Within r2SCAN, Ge_Zr-Al_Zr in monoclinic zirconia [P21/c, #14] (q = -1) is found to have a Bader charge of O (one atom 1.2 Å from the defect's centre) of -1.41 e, a Bader charge of O (one atom 2.0 Å from the defect's centre) of -1.40 e, a Bader charge of O (one atom 2.1 Å from the defect's centre) of -1.29 e, a Bader charge of O (one atom 2.3 Å from the defect's centre) of -1.30 e, a Bader charge of O (one atom 2.7 Å from the defect's centre) of -1.32 e and a Bader charge of O (one atom 2.8 Å from the defect's centre) of -1.34 e.
Within r2SCAN, Y_Zr-Al_Hf in ordered Hf0.5Zr0.5O2 [Pc, #7] (polar o-phase, (001) planes stacked Hf/Zr/Hf/Zr, q = -2) is found to have a Bader charge of O (one atom 4.1 Å from the defect's centre) of -1.36 e and a Bader charge of Zr (one atom 4.6 Å from the defect's centre) of 2.66 e.
B_Mg-B_Mg in cubic magnesium oxide [Fm-3m, #225] (q = 0) was studied in r2SCAN (remark: leaves out electrons in basins with no nucleus), where its Bader charge of O (mean over 2 atoms 3.9 Å from the defect's centre) equals -1.64 e.
Within r²SCAN on r²SCAN+rVV10 geometries, a surface O atom (bonded to Si, and to Sb of the adsorbate; 0.4 Å below the adsorbate-free surface's top heavy atom) beside the adsorbed product of the step O-Sb(NMe2)2* + H2S → O-Sb(NMe2)(SH)* + HNMe2 (earlier: Sb(NMe2)3 binds at O-H and loses NMe2 as HNMe2) on (101) surface of α-cristobalite SiO2 with a single-silanol density of 4.9 nm⁻² (0.61 nm⁻² coverage) (remark: the product may have lower forms) is found to have a Bader charge of O (ground state) of -1.47 e.
A surface O atom (bonded to 2 La, and to Al of the adsorbate; accepting an H bond from O; 0.4 Å below the adsorbate-free surface's top heavy atom) beside the adsorbed product of the step O-H* + O-AlMe2* → (O)2AlMe* + CH4 (earlier: AlMe3 monomer binds at O-H and loses Me as CH4) on hydroxylated hexagonal La2O3(0001) (10.0 OH/nm²) (0.83 nm⁻² coverage) was studied in r²SCAN on r²SCAN+rVV10 geometries (remark: one of several forms of this termination; the surface is metastable, as it has a lower form; the product may have lower forms; a little less sure, as it converged slowly), where its Bader charge of O (with the core hole, counting its charge) equals -0.89 e.
A surface O atom (bonded to H and Ti, and to Ti of the adsorbate; donating an H bond to O; 0.3 Å above the adsorbate-free surface's top heavy atom) beside the adsorbed product of the step O-Ti(OtBu)3* + H2O → O-Ti(OH)(OtBu)2* + tBuOH (earlier: Ti(OtBu)4 binds at O-H and loses OtBu as tBuOH) on hydroxylated anatase TiO2(001), with 4.7 terminal OH per nm² (coverage 0.78 per nm²) was studied in r²SCAN on r²SCAN+rVV10 geometries (remark: the real surface's full reconstruction is left out; the product may have lower forms), where its Bader charge of O (ground state) equals -1.30 e and its Bader charge of O (with the core hole, counting its charge) equals -0.90 e.
Cu_i-Sc_Hf in baddeleyite-type hafnium oxide (charge +2, atom: O with 1 Cu at 1.82 Å, 2 Hf at 2.16 to 2.22 Å and 1 Sc at 2.23 Å, 1.8 Å from the defect) was studied in r2SCAN, where its Bader charge of O (ground state) equals -1.16 e and its change in the Bader charge of O (from the perfect crystal) equals 0.14 e.
An O atom (bonded to 3 Ta of the surface) of reacted N2O (split into N2 (on Ta) and O (on Ta)) on bare Ta(110) (coverage 0.81 per nm²) was studied in r²SCAN on r²SCAN+rVV10 geometries (remark: other products may be lower), where its Bader charge of O (ground state) equals -1.24 e, its Bader charge of O (with the core hole, counting its charge) equals -0.81 e and its adsorbate's gain of Bader electrons with the core hole (which overstates the charge transfer) equals 0.56.
H_i-Ge_Ga in beta-gallium oxide (charge 0, on the Ga site with 4 O at 1.84 to 1.87 Å, atom: O with 3 Ga at 1.85 to 1.95 Å, 2.3 Å from the defect) was studied in r2SCAN, where its Bader charge of O (ground state) equals -1.29 e and its change in the Bader charge of O (from the perfect crystal) equals 0.01 e.
Zn_In-Ti_In in c-indium oxide (q = 0, In sites with In–O = 2.18 Å (×6) and In–O = 2.13–2.23 Å (×6), respectively) was studied in r2SCAN, where its Bader charge of O (one atom 4.5 Å from the defect's centre) equals -1.28 e and its Bader charge of In (one atom 5.4 Å from the defect's centre) equals 1.94 e.
A surface O atom (bonded to 3 Al; accepting an H bond from O; 2.4 Å below the adsorbate-free surface's top heavy atom) beside intact adsorbed pyridine on α-Al2O3(0001) after hydroxylation, with 5.1 OH/nm² in terminal and 5.1 OH/nm² in bridging positions (0.73 nm⁻² coverage) was studied in r²SCAN on r²SCAN+rVV10 geometries (remark: a bond of the surface opens), where its Bader charge of O (ground state) equals -1.63 e and its Bader charge of O (with the core hole, counting its charge) equals -0.93 e.
An O atom (in C4H12O4Ti; bonded to C and Ti; one of 2 alike) of reacted Ti(OMe)4 (turned into C4H13O5Ti (with OH from the slab, on Si)) on Si(100)(2×1) with 0.5 ML OH and 0.5 ML H paired on each dimer, with OH confined to one side of the row (0.85 nm⁻² coverage) was studied in r²SCAN on r²SCAN+rVV10 geometries (remark: the surface is metastable, as it has a lower form; other products may be lower), where its Bader charge of O (ground state) equals -1.13 e, its Bader charge of O (with the core hole, counting its charge) equals -0.68 e, its adsorbate's gain of Bader electrons with the core hole (which overstates the charge transfer) equals 0.19 and its range of the initial-state O 1s shifts over the like atoms (highest less lowest) equals 0.14 eV.
Zr_Y-Si_Y in bixbyite yttrium oxide (-2 charge state, on two yttrium sites, one coordinated by 6 O at 2.25 to 2.33 Å and the other by 6 O at 2.28 Å) was studied in r2SCAN, where its Bader charge of O (one atom 2.0 Å from the defect's centre) equals -1.35 e, its Bader charge of O (one atom 2.1 Å from the defect's centre) equals -1.40 e, its Bader charge of O (one atom 2.3 Å from the defect's centre) equals -1.58 e, its Bader charge of Y (one atom 2.9 Å from the defect's centre) equals 2.20 e, its Bader charge of O (one atom 3.1 Å from the defect's centre) equals -1.59 e and its Bader charge of O (mean over 2 atoms 3.2 Å from the defect's centre) equals -1.44 e.
Within r²SCAN on r²SCAN+rVV10 geometries, an O atom (bonded to C, and to Zn of the surface; accepting an H bond from O) of intact adsorbed hexafluoroacetylacetone (enol) on wurtzite ZnO(10-10) fluorinated to 11.9 F/nm² (0.75 nm⁻² coverage) (remark: the surface is metastable, as it has a lower form; at best metastable, as a reacted form is lower; a bond of the surface opens; less sure, as electrons probably drifted into a level that the hole pulls down) is found to have a Bader charge of O (with the core hole, counting its charge) of -0.72 e and an adsorbate's gain of Bader electrons with the core hole (which overstates the charge transfer) of 0.17.